Within DFT (r2SCAN), the radium lead oxide Ra3PbO4 (C2/m) is found to have an E_above_hull of 0.0 meV atom⁻¹, an E_coh of 4.58 eV atom⁻¹, a calculated density of 8.69 g cm⁻³ and a formation enthalpy with spin-orbit coupling of -2.234 eV atom⁻¹.
Within DFT (r2SCAN), the cesium barium neptunium oxide Cs2Ba2NpO6 (C2/m) is found to have an electron DOS effective mass of 11 m_0, an effective DOS Nc (T = 300 K) of 9.6e+20 cm^-3, a ΔE to next CB (same spin) of 0.00 eV, a separation between Ec↑ and Ec↓ of 0.09 eV, a hole DOS mass mdh of 23 m_0 and a valence band effective density of states Nv at 300 K of 2.8e+21 cm^-3.
Within DFT (r2SCAN), the 119Sn Mössbauer spectrum of PaSnN (P4/nmm) is found to have an isomeric shift of Sn referred to CaSnO3 or SnO2 of 2.16 mm/s, a Sn quadrupole splitting of 1.49 mm/s, a Sn-site Vzz of -18.0 ×10²¹ V/m² and an EFG asymmetry parameter η at the Sn site of 0.00.
the Mg-Rh-Ga compound Mg4RhGa (C2/c) was studied in DFT (r2SCAN), where its occupation n_4d per Rh atom equals 9.0, its centroid of the occupied Rh 4d PDOS (EF = 0) equals -2.14 eV, its occupation n_4s per Ga atom equals 1.7, its centroid of the occupied Ga 4s PDOS (EF = 0) equals -6.17 eV, its occupation n_4p per Ga atom equals 3.5 and its centroid of the occupied Ga 4p PDOS (EF = 0) equals -2.26 eV.
the cesium rubidium magnesium bromide Cs2RbMgBr5 (Immm) was studied in r²SCAN+rVV10, where its effective mass of holes in the b direction equals 0.67 m_0 and its effective hole mass parallel to a equals 18 m_0.
Within DFT (r2SCAN), the Ho-Pd-In compound Ho2Pd2In (P4/mbm) is found to have a G of 37.4 GPa, a Young's modulus E of 99.2 GPa, a Poisson's ratio of 0.33, a calculated density of 10.2 g cm⁻³, a bulk modulus of 95.9 GPa and a universal anisotropy of 0.26.
GaBa12Si3S20 (Pm) was studied in r²SCAN+rVV10, where its G equals 23.9 GPa, its Young's modulus E equals 61.2 GPa, its Poisson's ratio equals 0.28, its calculated density equals 4.18 g cm⁻³, its bulk modulus equals 45.2 GPa and its universal anisotropy equals 0.12.
C6H4ClN3O5 (P21/c) was studied in r²SCAN+rVV10, where its computed direct gap Eg^dir equals 2.61 eV.
MgHfRh2 (Fm-3m) was studied in DFT (r2SCAN), where its position of the reflectivity dip equals 550 nm and its reflectivity at the dip equals 27 %.
Within r²SCAN+U, the magnesium cobalt oxide Mg2Co3O8 (P-1) is found to have an occupation n_3d per Co atom of 6.9, an occupied Co 3d band center relative to the valence band maximum of -3.26 eV, an occupation n_2p per O atom of 5.0 and an occupied O 2p band center relative to the valence band maximum of -2.85 eV.
the magnesium beryllium sulfide MgBeS2 (I-42d) was studied in DFT (r2SCAN), where its B0 equals 76 GPa.
Within r²SCAN+rVV10, CrSeS (P-6m2) is found to have a volume of 18.6 Å3/atom.